Computed values

r2SCAN+rVV10 predicts that C7H5BrO2 [P21/c, no. 14] has a V/N of 10 Å³ per atom. r2SCAN+rVV10 gives Sr2SiSe4 [Ama2, no. 40] a stiffness matrix element C11 of 56.6 GPa, a stiffness matrix element C12 of 18.6 GPa, a stiffness matrix element C13 of 31.9 GPa, a stiffness matrix element C22 of 52.1 GPa, a stiffness matrix element C23 of 19.3 GPa and a stiffness matrix element C33 of 73.1 GPa. r2SCAN+rVV10 gives NiCoSe4 [C2/m, no. 12] a N(E_F) of 0.34 per eV per atom. DFT-r2SCAN predicts that PtAgAu2 [P4/mmm, no. 123] has a real dielectric function ε_1(633 nm) of -7.5 and an imaginary part of the dielectric function at 633 nm of 15. DFT-r2SCAN gives La3MnPd12 [P4/mmm, no. 123] a Mn–Pd nearest-neighbor distance of 2.74 Å, a shortest Pd–Pd bond length of 2.74 Å and a La–Pd nearest-neighbor distance of 2.95 Å. DFT-r2SCAN gives SrNiCuSi [R3m, no. 160] a stiffness matrix element C11 of 191 GPa, a stiffness matrix element C12 of 64.0 GPa, a stiffness matrix element C13 of 25.9 GPa, a stiffness matrix element C33 of 125 GPa, a stiffness matrix element C44 of 16.1 GPa and a stiffness matrix element C14 of 0.0 GPa. r2SCAN+rVV10 shifted to the HSE06 gap predicts that C15H10O2 [P-1, no. 2] has a refractive index in the long-wavelength limit of 1.98, an electronic part of the relative permittivity (ε_el) of 3.94, a real part of the complex refractive index at 589 nm of 2.19, a long-wavelength Δn of 0.858, a Δn at 589 nm of 1.262 and a threshold energy for direct absorption of 1 per micrometer of 2.77 eV. DFT-r2SCAN gives LiGdPdSn [F-43m, no. 216] a mean Gd spin magnetic moment including the spin polarization it induces of 7 μB. r2SCAN+U shifted to the HSE06 gap predicts that BaCoOsO6 [P312, no. 149] has a real part of the refractive index at 589 nm with the electric field perpendicular to c of 2.91 and a refractive index along the c axis at 589 nm of 2.65. DFT-r2SCAN gives MnNi14Zn [Amm2, no. 38] a N(E_F) of 0.99 per eV per atom. r2SCAN+rVV10 shifted to the HSE06 gap predicts that Na2Sm2PaS6 [C2/m, no. 12] has a n(589 nm, E ⊥ ab) of 2.13, a RI at 589 nm (along a) of 2.55 and a b-axis refractive index at 589 nm of 2.58. DFT-r2SCAN gives Nb4C2SbAs [P-6m2, no. 187] a width of the hyperbolic frequency range of 0.00 eV and an interband ε_2 averaged over 800–2500 nm of 37. r2SCAN+U+rVV10 gives InCrBr3 [P21/c, no. 14] an average atomic basin volume of indium from Bader analysis of 28.9 Å^3, an average atomic basin volume of chromium from Bader analysis of 12.8 Å^3 and an average atomic basin volume of bromine from Bader analysis of 33.2 Å^3. r2SCAN+rVV10 gives C9H17NO4 [P21, no. 4] an average atomic basin volume of carbon from Bader analysis of 6.9 Å^3, an average atomic basin volume of hydrogen from Bader analysis of 5.5 Å^3, an average atomic basin volume of oxygen from Bader analysis of 15.9 Å^3 and an average atomic basin volume of nitrogen from Bader analysis of 9.4 Å^3. r2SCAN+U+rVV10 predicts that Tl2Mn2Cl7 [C2/m, no. 12] has a spacing between the uppermost valence band and the next one of like spin of 0.58 eV. DFT-r2SCAN predicts that LiLaTh2N4 [Cmcm, no. 63] has a rate of change of the band gap with pressure of -54.4 meV/GPa, a calculated volume deformation potential of the band gap a_V of 6.75 eV, a calculated derivative of the smallest direct gap with respect to ln V of 7.52 eV and a bulk modulus (K) of 124 GPa.